Calculated properties

1. rock-salt YP (Fm-3m): r2SCAN unscreened free-electron (Drude) plasma energy 1.71 eV, lowest plasmon energy 10.98 eV, solar absorptance of an opaque sample 63 %, visible light transmittance of a 10 nm film 42 %, average interband ε₂ between 800 and 2500 nm 6.2
2. CaRh2PdC (P4/mmm): r2SCAN unscreened free-electron (Drude) plasma energy 3.35 eV, lowest principal unscreened plasma frequency 3.04 eV, lowest plasmon energy 11.53 eV, plasmonic figure of merit −ε′/ε″ at 633 nm 0.07, solar absorptance of an opaque sample 46 %, visible light transmittance of a 10 nm film 25 %
3. YbAu2In4 (P2_1/m): r2SCAN unscreened free-electron (Drude) plasma energy 4.29 eV, lowest principal unscreened plasma frequency 3.43 eV, lowest plasmon energy 11.99 eV, plasmonic figure of merit −ε′/ε″ at 633 nm 0.25, solar absorptance of an opaque sample 34 %, visible light transmittance of a 10 nm film 15 %
4. SrCa5Bi6 (P2/m): r²SCAN+rVV10 unscreened free-electron (Drude) plasma energy 3.87 eV, lowest principal unscreened plasma frequency 2.41 eV, lowest plasmon energy 13.09 eV, plasmonic figure of merit −ε′/ε″ at 633 nm 0.17, solar absorptance of an opaque sample 47 %, visible light transmittance of a 10 nm film 48 %
5. Ba4Mg3Au (P4/mmm): r2SCAN unscreened free-electron (Drude) plasma energy 3.78 eV, lowest principal unscreened plasma frequency 3.69 eV, lowest plasmon energy 8.26 eV, plasmonic figure of merit −ε′/ε″ at 633 nm 0.03, solar absorptance of an opaque sample 43 %, visible light transmittance of a 10 nm film 36 %
6. Zn2InAl2 (I4/mmm): r2SCAN unscreened free-electron (Drude) plasma energy 8.15 eV, lowest principal unscreened plasma frequency 5.56 eV, lowest plasmon energy 12.74 eV, plasmonic figure of merit −ε′/ε″ at 633 nm 0.62, solar absorptance of an opaque sample 19 %, visible light transmittance of a 10 nm film 8 %
7. FeRhIrGa (F-43m): r2SCAN unscreened free-electron (Drude) plasma energy 4.58 eV, lowest plasmon energy 20.07 eV, solar absorptance of an opaque sample 47 %, visible light transmittance of a 10 nm film 15 %, average interband ε₂ between 800 and 2500 nm 16
8. Ti2Fe3 (I4/mmm): r2SCAN unscreened free-electron (Drude) plasma energy 4.07 eV, lowest principal unscreened plasma frequency 3.96 eV, lowest plasmon energy 9.67 eV, solar absorptance of an opaque sample 43 %, visible light transmittance of a 10 nm film 22 %, energy width ΔE of the hyperbolic window 0.00 eV
9. CaB2C (P4_2/mbc): r2SCAN unscreened free-electron (Drude) plasma energy 2.34 eV, lowest principal unscreened plasma frequency 1.58 eV, lowest plasmon energy 18.31 eV, solar absorptance of an opaque sample 59 %, visible light transmittance of a 10 nm film 62 %, energy width ΔE of the hyperbolic window 0.00 eV
10. MgNiSi2 (P2_1/m): r2SCAN unscreened free-electron (Drude) plasma energy 5.44 eV, lowest principal unscreened plasma frequency 3.03 eV, lowest plasmon energy 18.01 eV, solar absorptance of an opaque sample 44 %, visible light transmittance of a 10 nm film 26 %, energy width ΔE of the hyperbolic window 0.18 eV
11. TiNbAl2 (P4/mmm): r2SCAN unscreened free-electron (Drude) plasma energy 5.26 eV, lowest principal unscreened plasma frequency 5.06 eV, lowest plasmon energy 16.39 eV, plasmonic figure of merit −ε′/ε″ at 633 nm 0.11, solar absorptance of an opaque sample 40 %, visible light transmittance of a 10 nm film 28 %
12. Hf2ZrPdCu2Al3 (Amm2): r2SCAN unscreened free-electron (Drude) plasma energy 2.77 eV, lowest principal unscreened plasma frequency 1.94 eV, lowest plasmon energy 16.00 eV, solar absorptance of an opaque sample 45 %, visible light transmittance of a 10 nm film 23 %, energy width ΔE of the hyperbolic window 0.00 eV
13. LaIn8 (I4/mmm): r2SCAN unscreened free-electron (Drude) plasma energy 5.37 eV, lowest principal unscreened plasma frequency 5.19 eV, lowest plasmon energy 11.22 eV, plasmonic figure of merit −ε′/ε″ at 633 nm 1.2, solar absorptance of an opaque sample 19 %, visible light transmittance of a 10 nm film 12 %
14. Mg6Zn5Sn (Immm): r2SCAN unscreened free-electron (Drude) plasma energy 8.10 eV, lowest principal unscreened plasma frequency 7.68 eV, lowest plasmon energy 12.09 eV, plasmonic figure of merit −ε′/ε″ at 633 nm 0.85, solar absorptance of an opaque sample 16 %, visible light transmittance of a 10 nm film 15 %
15. NbAgZn2 (P4/mmm): r2SCAN unscreened free-electron (Drude) plasma energy 5.64 eV, lowest principal unscreened plasma frequency 4.43 eV, lowest plasmon energy 14.84 eV, plasmonic figure of merit −ε′/ε″ at 633 nm 0.12, solar absorptance of an opaque sample 40 %, visible light transmittance of a 10 nm film 29 %
16. ScMg2Au (P4mm): r2SCAN unscreened free-electron (Drude) plasma energy 4.74 eV, lowest plasmon energy 11.79 eV, plasmonic figure of merit −ε′/ε″ at 633 nm 0.61, solar absorptance of an opaque sample 36 %, visible light transmittance of a 10 nm film 27 %, energy width ΔE of the hyperbolic window 0.00 eV